Computed values

Formula & Space group & Case & Theory & Remark & Result \\
\hline
orthorhombic BaSn$_{2}$O$_{3}$ & Pnna, orthorhombic & neutral Sn$_{\mathrm{i}}$, 24-atom cell, chemical potentials of the pure elements & HSE & doubtful: it includes the strain energy of another functional's geometry & E$_{f}$ 3.20 eV \\
tetragonal Mg$_{2}$MnIr$_{5}$B$_{2}$ & P4/mbm, tetragonal & - & MS1 & not the ground state & density of states within about 0.4 eV of the Fermi energy 0.355 states/eV per atom; spin polarization P close to the Fermi level 30.21 %; max. atomic spin moment m$_{s}$ 3.074 μ_B \\